{"compound": "orthorhombic Si1 Ti3", "space_group": "Cmcm, no. 63", "system": "substitutional As on the Si site, 1 of 8 replaced", "method": "DFT-HSE06", "remark": "doubtful: the cells may differ in a second way, such as a distortion that only some of them made, so their differences needn't come from the stated change", "N(E) within ~0.4 eV of E_F [states/eV per atom]": 0.503}
{"compound": "tetragonal Ba4 Cu2 Hg1 O8 Zn1", "space_group": "I4/mmm, no. 139", "method": "revTPSS", "remark": "doubtful: it includes the strain energy of another functional's geometry", "enthalpy of formation [eV/atom]": -1.71}
{"compound": "monoclinic hafnium molybdate", "space_group": "C2/c, no. 15", "system": "substitutional Zr on the Hf site, 1 of 4 replaced", "method": "DFT-HSE06", "theoretical maximum gap around the Fermi energy [eV]": 4.367, "theoretical HOMO-LUMO energy gap ΔE_HL [eV]": 4.367}
{"compound": "tetragonal Au1 Ni1 Pd2", "space_group": "P4/mmm, no. 123", "method": "GAM", "theoretical band gap [eV]": 0.00}
{"compound": "Pt3TeS4Se", "system": "neutral Te-on-Se antisite in a sheet, 36-atom cell", "method": "DFT-PBEsol", "remark": "doubtful", "E_vac − E_VBM [eV]": 5.33}
{"compound": "orthorhombic Ga5 Mn1 Sc6(001)", "space_group": "Immm, no. 71", "system": "film thickness 13.9 Å", "method": "DFT-r2SCAN", "average nearest-neighbor distance ⟨d_NN⟩ [Å]": 2.819, "slab thickness between the outermost nuclei [Å]": 11.69, "shortest interatomic distance d_min [Å]": 2.777}
{"compound": "BaSr2Ga2Si2", "space_group": "Immm", "system": "(100) surface, 10.4 Å film", "method": "HSE12s", "theoretical band gap [eV]": 0.00}
{"compound": "monoclinic Ag3 Cd1 Hg2 P3 S12", "space_group": "C2, no. 5", "method": "PET-MAD-S 1.6 (machine-learned potential)", "polycrystalline transverse sound velocity [km/s]": 1.485, "θ_D from the mean sound velocity [K]": 171.3}
{"compound": "monoclinic Bi2 Mg2 Sr1(110)", "space_group": "C2/m, no. 12", "system": "film thickness 9.0 Å", "method": "WC", "CBM depth below vacuum [eV]": 3.65}
{"compound": "cubic Cu1 Mg1 Ni1 Y1(110)", "space_group": "F-43m, no. 216", "system": "film thickness 11.4 Å", "method": "HISS+SOC", "E_vac − E_F [eV]": 3.16}
{"compound": "hexagonal Au2 Ga2 Sn1", "space_group": "P63/mmc, no. 194", "system": "substitutional Al on the Ga site, 1 of 12 replaced", "method": "DFT-HSE06", "N(E) within ~0.4 eV of E_F [states/eV per atom]": 0.252}
{"compound": "cubic Laves phase TiCo2", "method": "HISS", "N(E) within ~0.4 eV of E_F [states/eV per atom]": 0.838}
{"compound": "powellite (calcium molybdate)", "system": "(101) slab, film thickness 9.5 Å", "method": "vdW-DF2", "remark": "doubtful: it includes the strain energy of another functional's geometry", "surface energy σ [J m-2]": 0.70}
{"compound": "monoclinic Ag1 Co1 La2(010)", "space_group": "P21/m, no. 11", "system": "film thickness 4.5 Å", "method": "r2SCAN+rVV10", "surface energy σ [J m-2]": 0.91}
{"compound": "In7GaP7As", "space_group": "Pm", "system": "neutral In vacancy (site 5 of 7), 32-atom cell", "method": "DFT-r2SCAN", "remark": "doubtful: the moment doesn't fit the electron count, so bands are partly filled on this k-mesh", "net spin magnetization integrated over the cell [μ_B]": 1.339, "largest on-site spin moment [μ_B]": 0.316}
{"compound": "cotunnite-type manganese(II) fluoride(001)", "system": "film thickness 3.4 Å", "method": "DFT-r2SCAN", "remark": "not the ground state", "surface energy σ [J m-2]": 0.17}